Calculated properties

[HISS] beta-Ga2O3 (C2/m, no. 12), S dopant on an O site, O site in a shell of 3 Ga, mean radius 1.91 Å, charge states +2 and +1 with net moments of 0 μB and 1 μB respectively (remark: a lower electronic state was found; one charge is never the lowest (negative U); one vibration describes it poorly; the host also self-traps holes; such barriers missed their lab check, and real ones can be far lower): classical activation energy for hole capture at charge +1, from the CC diagram = 0.19 eV
[hybrid DFT (HSE06)] quartz (SiO2) (P3_221, no. 154), S dopant on an O site paired with a Zr dopant on a Si site, total spin moment of 0 μB in the +2 charge state and 1 μB in the +1 charge state, with a metastable structure in the +2 charge state (remark: it has rearranged away from the named sites; a lower electronic state was found; one vibration describes it poorly; from an extrapolated curve; such barriers missed their lab check, and real ones can be far lower): electron capture barrier E_b (classical, CCD, initial charge state q = +2) = 2.03 eV
[DD-r²SCAN] rutile TiO2 (P42/mnm), vacancy of Ti, net spin 2 μB at charge 0 and 1 μB at charge -1 (remark: one charge is never the lowest (negative U); one vibration describes it poorly; depends on the cell's size; from an extrapolated curve; such barriers missed their lab check, and real ones can be far lower): electron capture barrier E_b (classical, CCD, initial charge state q = 0) = 0.05 eV, electron capture barrier from Marcus theory (initial charge state 0) = 0.03 eV
[DD-r²SCAN] hexagonal GaN, Ge dopant on a Ga site paired with a Mn dopant on a Ga site, total spin moment of 3 μB in the +2 charge state and 4 μB in the +1 charge state (remark: the pair isn't bound at some charges; from an extrapolated curve; such barriers missed their lab check, and real ones can be far lower): electron capture barrier E_b (classical, CCD, initial charge state q = +2) = 1.96 eV, classical activation energy for hole capture at charge +1, from the CC diagram = 0.00 eV
[hybrid DFT (HSE06)] HfZrO4 (Pc), Si on Hf's site next to a vacancy of O, on the O site with 2 Hf + 1 Zr neighbours at a mean 2.11 Å, net spin 1 μB at charge -1 and 0 μB at charge -2 (remark: it has rearranged away from the named sites; such barriers missed their lab check, and real ones can be far lower): electron capture barrier E_b (classical, CCD, initial charge state q = -1) = 0.00 eV, electron capture barrier from Marcus theory (initial charge state -1) = 0.01 eV
[HISS] c-Si, substitutional Au dopant paired with a substitutional S dopant, total spin moment of 1 μB in the 0 charge state and 0 μB in the -1 charge state (remark: such barriers missed their lab check, and real ones can be far lower): electron capture barrier E_b (classical, CCD, initial charge state q = 0) = 0.02 eV, electron capture barrier from Marcus theory (initial charge state 0) = 0.01 eV, Marcus barrier for hole capture in charge state -1 = 1.78 eV
[hybrid DFT (HSE06)] baddeleyite (ZrO2), Se dopant on an O site, O site in a shell of 3 Zr, mean radius 2.09 Å, charge states 0 and -1 with net moments of 0 μB and 1 μB respectively (remark: from an extrapolated curve; such barriers missed their lab check, and real ones can be far lower): electron capture barrier E_b (classical, CCD, initial charge state q = 0) = 0.07 eV, electron capture barrier from Marcus theory (initial charge state 0) = 0.09 eV
[HISS] zincblende GaAs, Ga-on-As antisite defect, total spin moment of 0 μB in the 0 charge state and 1 μB in the -1 charge state (remark: the spin is unsure; from an extrapolated curve; such barriers missed their lab check, and real ones can be far lower): electron capture barrier E_b (classical, CCD, initial charge state q = 0) = 0.08 eV
[HISS] cubic GaP, Os dopant on a Ga site, total spin moment of 1 μB in the 0 charge state and 2 μB in the -1 charge state (remark: the spin is unsure; from an extrapolated curve; such barriers missed their lab check, and real ones can be far lower): electron capture barrier E_b (classical, CCD, initial charge state q = 0) = 0.62 eV
[HISS] bixbyite In2O3, Te dopant on an O site, total spin moment of 0 μB in the +4 charge state and 1 μB in the +3 charge state (remark: it has rearranged away from the named sites; one charge is never the lowest (negative U); from an extrapolated curve; such barriers missed their lab check, and real ones can be far lower): electron capture barrier E_b (classical, CCD, initial charge state q = +4) = 0.03 eV, electron capture barrier from Marcus theory (initial charge state +4) = 0.03 eV
[HISS] β-Si3N4 (P63/m), O on N's site next to a vacancy of N, on the N site with 3 Si neighbours at a mean 1.73 Å and the N site with 3 Si neighbours at a mean 1.74 Å, net spin 1 μB at charge -1 and 0 μB at charge -2 (remark: from an extrapolated curve; such barriers missed their lab check, and real ones can be far lower): electron capture barrier E_b (classical, CCD, initial charge state q = -1) = 0.33 eV
[HISS] monoclinic HfO2 (P2_1/c, no. 14), C dopant on an O site paired with a Si dopant on a Hf site, oxygen site having 4 hafnium neighbours, mean distance 2.20 Å, excess of spin-up over spin-down worth 0 μB at charge +2 and 1 μB at charge +1, charge +2 relaxed to a metastable form (remark: it has rearranged away from the named sites; one charge is never the lowest (negative U); the host also self-traps holes; such barriers missed their lab check, and real ones can be far lower): classical activation energy for hole capture at charge +1, from the CC diagram = 0.47 eV, Marcus barrier for hole capture in charge state +1 = 0.44 eV
[hybrid DFT (HSE06)] wurtzite ZnO (P6_3mc, no. 186), P dopant on an O site, total spin moment of 1 μB in the 0 charge state and 0 μB in the -1 charge state (remark: such barriers missed their lab check, and real ones can be far lower): electron capture barrier E_b (classical, CCD, initial charge state q = 0) = 0.01 eV, electron capture barrier from Marcus theory (initial charge state 0) = 0.01 eV, Marcus barrier for hole capture in charge state -1 = 0.54 eV
[hybrid DFT (HSE06)] InGaZnO4 (P2/m, no. 10), N dopant on an O site paired with H at an interstitial site, cation-ordered structure, O site coordinated by 2 Ga + 2 Zn, average distance 2.03 Å, total magnetic moment 1 μB for q = +1 and 0 μB for q = 0, metastable configuration for q = 0 (remark: one charge is never the lowest (negative U); the pair isn't bound at some charges; such barriers missed their lab check, and real ones can be far lower): electron capture barrier E_b (classical, CCD, initial charge state q = +1) = 0.03 eV, electron capture barrier from Marcus theory (initial charge state +1) = 0.04 eV, classical activation energy for hole capture at charge 0, from the CC diagram = 0.05 eV, Marcus barrier for hole capture in charge state 0 = 0.01 eV
[hybrid DFT (HSE06)] wurtzite AlN (P63mc), Mo on Al's site, net spin 2 μB at charge +1 and 1 μB at charge 0 (remark: the spin is unsure; from an extrapolated curve; such barriers missed their lab check, and real ones can be far lower): electron capture barrier E_b (classical, CCD, initial charge state q = +1) = 0.44 eV
[hybrid DFT (HSE06)] 4H-SiC, Sc dopant on a Si site paired with the C self-interstitial, Si(k) site, total magnetization 0 μ_B (q = +1) and 1 μ_B (q = 0) (remark: from an extrapolated curve; such barriers missed their lab check, and real ones can be far lower): electron capture barrier E_b (classical, CCD, initial charge state q = +1) = 0.34 eV, classical activation energy for hole capture at charge 0, from the CC diagram = 0.32 eV
[hybrid DFT (HSE06)] HfSiO4 (I4_1/amd, no. 141), F dopant on an O site, total spin moment of 0 μB in the +1 charge state and 1 μB in the 0 charge state (remark: one charge is never the lowest (negative U); the carrier changes its orbital on the way; one vibration describes it poorly; such barriers missed their lab check, and real ones can be far lower): classical activation energy for hole capture at charge 0, from the CC diagram = 2.40 eV
[DFT (r2SCAN)] tetragonal SrTiO3 (I4/mcm, no. 140), Rh dopant on a Ti site, total spin moment of 1 μB in the 0 charge state and 0 μB in the -1 charge state (remark: the carrier changes its orbital on the way; depends on the cell's size; may include a distortion of the host itself; from an extrapolated curve; such barriers missed their lab check, and real ones can be far lower): classical activation energy for hole capture at charge -1, from the CC diagram = 0.00 eV
[DFT (r2SCAN)] alpha-Al2O3 (R-3c, no. 167), N at an interstitial site, total spin moment of 1 μB in the +2 charge state and 2 μB in the +1 charge state (remark: the same atoms are lower as another defect; a lower electronic state was found; from an extrapolated curve; such barriers missed their lab check, and real ones can be far lower): electron capture barrier E_b (classical, CCD, initial charge state q = +2) = 0.03 eV, classical activation energy for hole capture at charge +1, from the CC diagram = 0.17 eV
[hybrid DFT (HSE06)] zircon (ZrSiO4), Zr-site vacancy, total spin moment of 0 μB in the -2 charge state and 1 μB in the -3 charge state (remark: a lower electronic state was found; one charge is never the lowest (negative U); the carrier changes its orbital on the way; one vibration describes it poorly; from an extrapolated curve; such barriers missed their lab check, and real ones can be far lower): electron capture barrier E_b (classical, CCD, initial charge state q = -2) = 0.02 eV
[DFT (r2SCAN)] rutile SnO2, C dopant on an O site, total spin moment of 0 μB in the +4 charge state and 1 μB in the +3 charge state, with a metastable structure in the +3 charge state (remark: it has rearranged away from the named sites; one charge is never the lowest (negative U); the same atoms are lower as another defect; from an extrapolated curve; such barriers missed their lab check, and real ones can be far lower): electron capture barrier E_b (classical, CCD, initial charge state q = +4) = 0.01 eV, electron capture barrier from Marcus theory (initial charge state +4) = 0.02 eV, Marcus barrier for hole capture in charge state +3 = 0.22 eV
[hybrid DFT (HSE06)] CuAu-type InGaAs2, Ru dopant on a Ga site, total spin moment of 0 μB in the +1 charge state and 1 μB in the 0 charge state (remark: such barriers missed their lab check, and real ones can be far lower): electron capture barrier E_b (classical, CCD, initial charge state q = +1) = 0.00 eV, electron capture barrier from Marcus theory (initial charge state +1) = 0.00 eV, classical activation energy for hole capture at charge 0, from the CC diagram = 0.09 eV, Marcus barrier for hole capture in charge state 0 = 0.09 eV
[HISS] Si2N2O (Cmc21), Mn on Si's site, net spin 4 μB at charge -1 and 5 μB at charge -2 (remark: such barriers missed their lab check, and real ones can be far lower): electron capture barrier E_b (classical, CCD, initial charge state q = -1) = 1.18 eV, electron capture barrier from Marcus theory (initial charge state -1) = 1.04 eV, Marcus barrier for hole capture in charge state -2 = 1.92 eV
[HISS] cubic diamond (C), substitutional N dopant paired with a single vacancy, total spin moment of 2 μB in the -1 charge state and 1 μB in the -2 charge state (remark: from an extrapolated curve; such barriers missed their lab check, and real ones can be far lower): electron capture barrier E_b (classical, CCD, initial charge state q = -1) = 0.48 eV